According to B3LYP-D4/C-PCM with 12 explicit outer waters, [Sb(HO<sub>2</sub>)(OH)<sub>5</sub>]⁻(aq) (octahedral, singlet, ligand bound by 1 O, protonated at O; ligand, in any protonation state: peroxide) has an average Sb–O(ligand) bond length of 2.072 Å, an average Sb–OH bond length of 2.015 Å, a number of hydrogen bonds accepted from the solute by outer-shell water molecules of 5 and a number of hydrogen bonds donated to the solute by outer-shell water molecules of 7.